Computed values

We ran diffusion Monte Carlo on cohesion (with LDA's fixed nodes, against r2SCAN) on CaSO4 (Pnma) and found that its diffusion Monte Carlo correction to the cohesive energy is -0.11 eV/atom.

When FeCaOSe (Cmc21) is calculated with the RPA on formation and cohesion (on r2SCAN's orbitals), the atomisation energy per atom within the random phase approximation (RPA) is 4.49 eV/atom and the energy of formation from the elements within the RPA is -1.84 eV/atom.

We ran r2SCAN meta-GGA on B2 CoAl (Pm-3m) and found that its elastic shear modulus is 137 GPa and its Young's modulus of elasticity is 327 GPa. Experimentally, it has a Young's modulus of 294 GPa (B2).

We ran r2SCAN meta-GGA on SnNi2Lu6 (Immm) and found that its formation enthalpy is -0.42 eV/atom.

We ran r2SCAN meta-GGA on Rh7Fe (Fm-3m) and found that its net magnetic moment μ is 0.00 μ_B/atom.

We ran r2SCAN meta-GGA on CoZrP (Pnma) and found that its net magnetic moment μ is 0.00 μ_B/atom.

When chalcopyrite SnMgP2 is calculated with the RPA on the bulk modulus (on r2SCAN's orbitals), the B0 (RPA) is 66.4 GPa.

We ran the RPA on the volume (on r2SCAN's orbitals) on Mg2ThSi2 (P4/mmm) and found that its equilibrium volume V0 within the random phase approximation (RPA) is 20.38 Å^3/atom.